DFT (PBE) predicts that Cs3Cl2Br in #187 has a static k value of 6.4.